Simulation summary

## Ge8S3Se2Te3 (#12), P = 4.5 GPa
DFT (r2SCAN) results
longest distance from Te to its first shell of neighbours: 2.895 Å
change in volume: -9.992 %

## MoWTe4 (#11), -1.2% (001) biaxial strain
rVV10 results
longest distance from Te to its first shell of neighbours: 2.859 Å
strain normal to the (001) plane: 1.793 %

## Zn2SeTe (#3), +2.4% (100) biaxial strain
DFT-PBEsol results
longest distance from Te to its first shell of neighbours: 2.698 Å
strain normal to the (100) plane: -2.040 %

## SnPb4S2Te3 (#12), +0.5% (001) biaxial strain
DFT-PBEsol results
longest distance from Te to its first shell of neighbours: 3.275 Å
strain normal to the (001) plane: -0.311 %

## Sb2As2Se3Te3 (#6), ε_[100] = +1.2%, uniaxial
PBE+D3(BJ) results
longest distance from Te to its first shell of neighbours: 3.293 Å
mean transverse strain: -0.544 %

## BaTeSe (#69), -1% (010) biaxial strain
DFT-PBEsol results
longest distance from Te to its first shell of neighbours: 2.750 Å
strain normal to the (010) plane: 0.429 %

## Sr2Li2CTe (#31), ε_[100] = +0.8%, uniaxial
DFT-PBEsol results
longest distance from Te to its first shell of neighbours: 3.358 Å
mean transverse strain: -0.284 %

## GeSc2Se2Te2 (#44), -1% (001) biaxial strain
DFT (LDA) results
remark: doubtful
longest distance from Te to its first shell of neighbours: 2.930 Å

## Co2FeTe4 (#12), P = 2.5 GPa
DFT-PBE results
longest distance from Te to its first shell of neighbours: 2.634 Å
change in volume: -3.144 %

## Pb8Se7Te (#12), -2% (100) biaxial strain
DFT (r2SCAN) results
longest distance from Te to its first shell of neighbours: 3.183 Å
strain normal to the (100) plane: 2.068 %

## Cd3PbSe2Te2 (#6), -2.4% (010) biaxial strain
DFT-PBE results
longest distance from Te to its first shell of neighbours: 3.125 Å
strain normal to the (010) plane: 2.342 %

## Zr2S3Te (Pmn21), -2% biaxial strain in the (010) plane
rev-vdW-DF2 results
longest distance from Te to its first shell of neighbours: 2.959 Å
strain normal to the (010) plane: 1.333 %

## SnGe3TeSe3 (Pm), +0.8% biaxial strain in the (001) plane
rVV10 results
longest distance from Te to its first shell of neighbours: 2.862 Å

## TiMo2VTe8 (Pm), -2.4% biaxial strain in the (001) plane
PBE+D3(BJ) results
longest distance from Te to its first shell of neighbours: 2.807 Å

## Al2MnTe4 (#42)
DFT-PBEsol results
longest distance from Te to its first shell of neighbours: 2.670 Å

## Mo4Se3Te5 (#6), ε_[010] = +2%, uniaxial
rVV10 results
longest distance from Te to its first shell of neighbours: 2.839 Å
mean transverse strain: -0.822 %

## Ge3Sb2S3Te3 (#8), +0.75% (100) biaxial strain
DFT (r2SCAN) results
longest distance from Te to its first shell of neighbours: 3.380 Å
strain normal to the (100) plane: -0.491 %

## Ga3In5Te8 (#5)
DFT (r2SCAN) results
remark: doubtful: the cell may not be fully relaxed
longest distance from Te to its first shell of neighbours: 3.247 Å

## Cd4S2SeTe (#6), P = 2 GPa
DFT-PBEsol results
longest distance from Te to its first shell of neighbours: 2.769 Å
change in volume: -3.462 %

## In4TeSeS2 (#6), -2.25% (001) biaxial strain
DFT-PBEsol results
longest distance from Te to its first shell of neighbours: 2.889 Å
strain normal to the (001) plane: 1.096 %

## InAgSeTe (#24), -0.8% (001) biaxial strain
DFT-PBE results
longest distance from Te to its first shell of neighbours: 2.828 Å
strain normal to the (001) plane: 1.121 %

## Mo3WTe8 (#25)
rev-vdW-DF2 results
longest distance from Te to its first shell of neighbours: 2.736 Å

## Ag4SeTe (Pc), at 0.5 GPa
DFT (r2SCAN) results
longest distance from Te to its first shell of neighbours: 3.172 Å
change in volume: -0.898 %

## Mo2SeTe3 (#44)
rev-vdW-DF2 results
longest distance from Te to its first shell of neighbours: 2.744 Å